Simulation summary

At the BEEF-vdW on rev-vdW-DF2 geometries level, an ordered monolayer of the carboxylic acid C8H8O2 (R-COOH → RCOO* + ½ H2, R = benzyl) on bare Mo(110) (4.77 molecules per nm², 2 per cell) (remark: not checked against measurements; a carboxylate has bent over, and binds through its carbon too) shows a reaction energy per molecule relative to the uncoated surface and gas-phase molecules (negative = favorable) of -1.95 eV.

According to PBEsol ΔSCF on HSE06+D3(BJ) geometries, an O atom (bonded to 1 H at 0.96 Å and 2 Hf at 2.09 to 2.26 Å; bonded to the added H; 1.3 Å into the amorphous HfO2 from the interface) at interstitial H (charge +1; 0.5 Å into the amorphous HfO2 from the interface) in a stack of single-layer WS<sub>2</sub> with an amorphous HfO<sub>2</sub> overlayer (remark: atoms' shifts narrowly missed their lab check; one small model of the interface) has an O 1s binding energy shift relative to the average inside the defect-free amorphous HfO<sub>2</sub> of 1.48 eV, an initial-state contribution to the O 1s core-level shift relative to the mean line position inside defect-free amorphous HfO<sub>2</sub> of 0.97 eV and a core-hole screening part of the oxygen 1s XPS peak shift from the mean position inside the defect-free amorphous HfO<sub>2</sub> layer of 0.51 eV.

At the rev-vdW-DF2 level, Al(CH3)3 adsorbed on Al-terminated Al3Ta(110) precovered with 17.9 Ta per nm² (1.4 nm² cell) (remark: an adsorbed state may be short-lived; it may split as it lands) shows a net atoms-in-molecules (AIM) charge of the adsorbate of -0.59 e, a ΔΦ<sub>ads</sub> of -0.43 eV and a highest harmonic wavenumber of the adsorbate of 2997 1/cm.

At the harmonic transition-state theory on r2SCAN+rVV10//rev-vdW-DF2 level, the reaction MoH2Cp2* → MoH2(cyclo[CCHCHCHCH])(Cp)* + H* on Si-terminated tetragonal MoSi2(112) precovered with 7.3 H per nm² (slab area 1.65 × 10⁻¹⁴ cm² per cell) (remark: the same calculation in rev-vdW-DF2 missed its lab check on clean surfaces' barriers; may be too fast, as any rise to the separated fragments isn't counted) shows a log₁₀ of the reaction probability per gas-surface collision at 300 °C, without blocking by the layer of -1.5.

According to DFT-PBEsol, polar orthorhombic (Pca21) ZrO2 with Mg on 6.25% of the cation sites and Ta on 12.5% of the cation sites (stress-free, one quasi-random Zr26Ta4Mg2O64 cell, single domain, axis 1 the long one and 3 along the polarization as counted from fluorite) (remark: not checked against measurements) has a stiffness matrix element C44 of 76 GPa, a stiffness matrix element C55 of 76 GPa and a stiffness matrix element C66 of 112 GPa.

According to r2SCAN+rVV10 on r2SCAN geometries, one impact of a neutral 25 eV H atom on bare non-crystalline Al<sub>2</sub>O<sub>3</sub> (perpendicular impact, aimed 0.79 Å laterally from an O atom 0.6 Å beneath the top and 0.88 Å from an Al atom 1.2 Å beneath the top, 0 K slab, at the instant of greatest force on the projectile) (remark: not checked against measurements; one trajectory, not a mean; a learned potential made the glass) has a system potential energy measured from that of the unperturbed target and the free projectile of 11.34 eV.

At the r2SCAN+rVV10 with HSE06 band edges level, C in an interstitial position in BiSbTe<sub>3</sub> (P2/m, no. 10) (chemically ordered alloy, growth conditions giving the lowest formation energy, Δμ(C) = 0 eV with respect to elemental C) (remark: an unsure finite-size correction; a lower state may be missing; not checked against measurements) shows a formation energy in the +4 charge state with the Fermi level at the valence band maximum of 3.96 eV, a formation energy in the +3 charge state with the Fermi level at the valence band maximum of 3.95 eV, a formation energy in the +1 charge state with the Fermi level at the valence band maximum of 4.38 eV, a formation energy in the -2 charge state with the Fermi level at the valence band maximum of 4.35 eV and a formation energy with the Fermi level at midgap of 3.75 eV.

At the transition-state theory on r2SCAN+rVV10 level, the etch step *Ga + *NH2 + HF(g) + NH3(g) → *Ga-F + NH3(g) + NH3(g) (HF turning NH2 into NH3, with NH3 as the proton's relay) on GaN(0001) with three NH<sub>2</sub> and one NH<sub>3</sub> per four top-layer Ga atoms, one on each (periodic surface cell, 1.05 nm² in area) (remark: not checked against measurements; the polar slab has an unscreened field) shows a decadic logarithm of the reaction rate constant in s⁻¹ for an intermediate passing over the barrier at 25 °C of -8.6, a decadic logarithm of the reaction rate constant in s⁻¹ for an intermediate passing over the barrier at 250 °C of 0.8 and a decadic logarithm of the reaction rate constant in s⁻¹ for an intermediate passing over the barrier at 600 °C of 5.7.

According to RPBE//r2SCAN+rVV10, the reaction Li* + F* + H2O(g) → Li vacancy + Li(OH)(g) + HF(g) at a top Li atom (originally bonded to 5 F) on LiF(100) (periodic surface cell, 1.18 nm² in area) (remark: r2SCAN+rVV10 missed its lab check on which materials etch) has an overall reaction energy, normalized per atom removed of 4.01 eV.

At the hybrid DFT (HSE06) level, Au at a substitutional site next to In at a substitutional site in diamond cubic elemental silicon (charge 0, spin 1, about C3v symmetry, nucleus: Si with 3 Si at 2.33 to 2.35 Å and 1 In at 2.54 Å, 4.26 Å from the atom with the most spin, mean of 3 alike) (remark: the ground state is unsure; the isotropic part lacks core polarization) shows a ²⁹Si principal hyperfine coupling constant (smallest in magnitude) of -3.23 MHz, a ²⁹Si A-tensor principal component of second-largest magnitude of -3.40 MHz and a silicon-29 hyperfine interaction along the principal axis of strongest coupling of -11.6 MHz.

According to r2SCAN ΔSCF on r2SCAN+rVV10 geometries, a C atom (in C12H29N3Ta; bonded to N and 3 C) of reacted Ta(NtBu)(NEt2)3 (split into C12H29N3Ta (on O and Zr) and C4H10N (on Zr)) on pristine (-111) facet of m-ZrO<sub>2</sub> (surface coverage 0.56 nm⁻²) (remark: not checked against measurements; other products may be lower) has a core-level C 1s binding-energy shift (relative to C bonded to N and 3 C in gaseous Ta(NtBu)(NEt2)3) of 0.33 eV, an initial-state part of the C 1s shift (relative to C bonded to N and 3 C in gaseous Ta(NtBu)(NEt2)3) of 1.30 eV and a final-state (screening) part of the C 1s shift (relative to C bonded to N and 3 C in gaseous Ta(NtBu)(NEt2)3) of -0.97 eV.

At the PBE0-D3(BJ)//ωB97X-D3(BJ) level, the gas-phase dissociative ionization e⁻ + TeMe(NiPr2) → TeMe + NiPr2⁺ (rearranged) + 2 e⁻ (remark: not checked against measurements) shows a 0 K thermochemical threshold energy of 6.28 eV.

At the ωB97M-V/SMD//B3LYP-D4 with no outer waters and a literature proton hydration energy level, H⁺ dissociation from aqueous [TeO<sub>2</sub>(OH)]⁻ to form [TeO<sub>3</sub>]²⁻ (remark: this method missed its lab check; the method's mean absolute error on like measurements is 4.1 log units) shows a dissociation constant (pKa, 25 °C) of 17.0 and a standard Gibbs energy of reaction (Δ<sub>r</sub>G°) at 25 °C of 97.2 kJ mol⁻¹.

According to DD-PBE0 on HSE06 geometries, N on O's site next to Ti on Mg's site in MgO (Fm-3m) (charge +2, spin 1/2, about C2v symmetry, nucleus: O with 1 Ti at 2.01 Å and 5 Mg at 2.14 to 2.23 Å, 4.01 Å from the atom with the most spin) has a ¹⁷O hyperfine coupling (A<sub>xx</sub> + A<sub>yy</sub> + A<sub>zz</sub>)/3 of 2.33 MHz, a ¹⁷O dipolar hyperfine coupling T (A∥ = a<sub>iso</sub> + 2T) of 0.23 MHz, a ¹⁷O quadrupolar coupling constant C<sub>Q</sub> of -0.63 MHz and a spin density integrated over the atom's Voronoi cell of -0.003 electrons.

According to r2SCAN+rVV10, the reaction Si-O + CH3OH → Si-OCH3 + H-O of one molecule with one Si-O bond in amorphous phase of HfSiO<sub>4</sub> (scission of one typical 1.66 Å bond, first shell of attacked Si: 4 O, of departing O: 1 Si + 2 Hf, O-centered angles involving this bond 100° and 101°) (remark: a learned potential made the glass; the highest of 2 saddles; a higher saddle may lie on the way) has a ΔE<sub>ZPE</sub> at the TS (vs. free gas + empty glass) of 0.02 eV.

According to RPBE, a Si dangling bond (backed by three Si, a centre of the Pb family) near the interface of SiO2 on Si0.75Ge0.25(110) strained to Si (0.7 Å into the Si0.75Ge0.25 from interface 2, total charge 0, reaction: Si-H + H2O → Si-OH + H2) (remark: one path at one site in one model; the bonds that change differ from those named; not checked against measurements) has a saddle-point energy measured from the neutral passivated site and a gas-phase H<sub>2</sub>O molecule at infinite separation of 2.37 eV.

According to DLPNO-CCSD(T)/CBS//B3LYP-D4 plus ωB97M-V/SMD solvation with no outer waters, the reaction [Pd(H2O)4]²⁺(aq) + I⁻(aq) ⇌ [PdI(H2O)3]⁺(aq) + H2O (remark: the same calculation in ωB97M-V/SMD missed its lab check; the method's mean absolute error on like measurements is 9.5 log units) has a log10 of the stability constant at 25 °C of 17.6.

According to r2SCAN on HSE06 geometries, Mg on B's site next to N on B's site in h-BN (P63/mmc) (at the measured lattice, charge +2, spin 1/2, about C1 symmetry, nucleus: B with 3 N at 1.43 to 1.44 Å, 1.43 Å from the atom with the most spin) (remark: in a test radical the isotropic part was over 25% off the all-electron value) has a ¹¹B isotropic HFCC of -22.1 MHz and an A<sub>dip</sub>(¹¹B) (A∥ = A<sub>iso</sub> + 2A_dip) of 3.60 MHz.

At the r2SCAN+rVV10 level, the reaction B-O + H2S → B-SH + H-O of one molecule with one B-O bond in BPSG (Si<sub>28</sub>B<sub>6</sub>P<sub>4</sub>O<sub>75</sub> model, Si:B:P = 14:3:2) (for one 1.35 Å bond taken as typical, with O (linking 1 B and 1 Si at 142°) displaced from the attacked B (3-fold coordinated by O)) (remark: not checked against measurements; the glass is a bond-switching model) shows an energy of the pre-reaction complex relative to the gas-phase molecule and the bare glass of -0.16 eV.

At the DFT (r2SCAN) level, a Ga atom (bonded to 4 O; 2.93 Å from the defect) at an O vacancy holding one H (charge -1; as H on metal; the missing O was bonded to 3 Ga; nearest metals Ga at 1.9 Å, Ga at 2.0 Å, Ga at 2.5 Å, Ga at 2.9 Å and Zn at 3.0 Å) in a-Ga-Zn-O (cation ratio Ga:Zn = 5:1) (remark: such values missed their lab check; a learned potential made the glass; metals trap two of the electrons; includes a lasting rearrangement of the glass) shows a C_Q(⁷¹Ga) of 11.6 MHz and an EFG asymmetry parameter η of 0.47.

At the DFT (r2SCAN) level, InGaZnO<sub>4</sub> (space group R3m) with 6.25% La substitution on the In sublattice (7.7×10²⁰ cm⁻³) (crystal with Ga layers distinct from Zn layers, charge-neutral ordered dopants, undoped r2SCAN cell, 3m dopant site) (remark: not checked against measurements) shows an average La nearest-neighbor distance of 2.386 angstrom, a minimum nearest-neighbour distance of La of 2.383 angstrom, a largest first-shell La–neighbor separation of 2.389 angstrom, a La off-centering distance of 0.02 angstrom and an average bond length of the replaced host atom before doping of 2.188 angstrom.

At the HSE06 on r2SCAN geometries level, the recoil ejection of H from the surface of (100)-oriented Si<sub>0.5</sub>Ge<sub>0.5</sub> (2×1 surface reconstruction, termination of 1 H/dimer atom) (kick 50° from the outward normal at a random open azimuth to the outermost H, which has 1 H-Ge bond to the surface, 1.22 nm² cell at 0 K) (remark: not checked against measurements) shows an E<sub>removal</sub> (neutral H to infinite separation, unrelaxed) of 3.15 eV.

At the DFT (r2SCAN) level, substitutional F on the O site in hexagonal lanthanum sesquioxide (on O bonded to 6 La at 2.73 Å on average, magnetization 0 μB per cell at charge +1 and 1 μB per cell at charge 0) (remark: such energies were too low in their lab check) shows a vertical optical ionization energy, electron to the conduction band, initial charge state 0 of 0.87 eV.

At the RPBE level, trimolybdenum silicide (Pm-3n, no. 223) (Cr<sub>3</sub>Si structure, under uniaxial tensile stress along [100]) shows a true stress at 1% elongation of 3.70 GPa, a true stress at 2.5% elongation of 8.72 GPa, a true stress at 5% elongation of 15.9 GPa, a true stress at 7.5% elongation of 21.5 GPa, a true stress at 10% elongation of 26.0 GPa and a true stress at 12.5% elongation of 29.4 GPa.

According to one-shot HSE06 on r2SCAN+rVV10 orbitals and geometries, a slab model of the orthorhombic Pca21 Hf<sub>0.5</sub>Zr<sub>0.5</sub>O<sub>2</sub> (101) surface (free-standing, 8 cation layers) (polarized along c, alternating planes of hafnium and zirconium, 1 oxygen per 37 Å² of each face exchanged for 2 chlorine apiece) (remark: not checked against measurements; it may have no barrier to the lower form; only metastable; the k-mesh can miss a band edge) has an IE (positive polar face) of 7.21 eV, an IP (P⁻ surface) of 9.01 eV, an electron affinity (EA) on the face with positive polarisation charge of 3.30 eV, an electron affinity (negative polarization face) of 5.09 eV and a theoretical band gap (counting any surface states) of 3.92 eV.

According to HSE06 ΔSCF on r2SCAN geometries, substitutional B on the Al site next to substitutional Ge on the Al site in wurtzite aluminium nitride (P6<sub>3</sub>mc, no. 186) (charge -1, atom: Ge with 3 N at 2.00 to 2.05 Å, part of the defect) (remark: such values missed their lab check) has a Ge 2p core-level binding energy shift relative to substitutional Ge on the Al site in charge state +1 of -2.61 eV.

According to rev-vdW-DF2, a bilayer of H-WSeTe (Se-W-Te from the bottom) midway between AbA BaB and AbA CbC stacking (registry given bottom first, anions in caps) (remark: not checked against measurements; sensitive to the choice of valence shells) has an energy relative to AbA BaB stacking of 33.37 meV per unit cell and a vdW gap d<sub>vdW</sub> (atomic plane to atomic plane) of 3.464 angstrom.

At the DFT (r2SCAN) level, a Zn atom (bonded to 4 O; 3.85 Å from the defect) at an O vacancy holding one H (charge -1; as H on metal; the missing O was bonded to 1 In, 1 Ga and 1 Zn; nearest metals Ga at 1.8 Å, Zn at 2.1 Å, In at 2.6 Å, Zn at 3.0 Å and Ga at 3.2 Å) in amorphous InGaZnO_x (In/Ga/Zn molar ratio 1/2/1) (remark: not checked against measurements; a learned potential made the glass; it may ionize in a larger cell; metals trap two of the electrons, and in HSE06 such forms are almost never as stable as charge +1; without the cell's charged background, about 0.2 eV higher per unit of positive charge; with the core hole its sign may differ) shows an initial-state chemical shift of the Zn 1s binding energy from its mean in the defect-free film of -0.08 eV and a ΔE<sub>B</sub>(Zn 1s, initial state) with respect to the same site in the defect-free cell of -0.14 eV.

According to RPBE//r2SCAN+rVV10, the reaction Zr(OCH3)2* + F* + Si(CH3)3(OCH3)(g) → Zr(OCH3)3* + SiF(CH3)3(g) at a top Zr atom (originally bonded to 6 F) on β-ZrF<sub>4</sub>(-111) slab (periodic surface cell, 1.80 nm² in area) (remark: not checked against measurements; a state may be metastable) has a reaction energy ΔE for taking up the ligand of 0.19 eV.

According to r2SCAN+rVV10//rev-vdW-DF2, the surface reaction Hf(NH<sub>2</sub>)I<sub>3</sub>_ads → Hf(NH<sub>2</sub>)I<sub>2</sub>_ads + I_ads on HfN(100), Hf/N termination (remark: this method puts whole depositions too far uphill) has a ΔE<sub>rxn</sub> (species adsorbed separately) of 0.44 eV.

According to TASK, an Al vacancy near the pseudomorphic Al<sub>0.25</sub>Ga<sub>0.75</sub>N/GaN(0001) interface (Ga-polar (0001) GaN/Al<sub>0.25</sub>Ga<sub>0.75</sub>N interface 1, 1.6 Å into the Al<sub>0.25</sub>Ga<sub>0.75</sub>N, site with 4 N bonds) (remark: one site in one model; the defect moves or rebonds away from this site; a broken-symmetry spin state; the same calculation in HSE06 missed its lab check) has a U_eff (q = +2) of -0.96 eV and a U_eff (q = +1) of 0.35 eV.

According to DFT (r2SCAN), substitutional Mg on the Hf site next to substitutional Sn on the Hf site in baddeleyite-type hafnium(IV) oxide (charge -2, atom: Mg with 7 O at 2.01 to 2.51 Å, part of the defect) has a ground-state Bader charge of Mg of 1.71 e.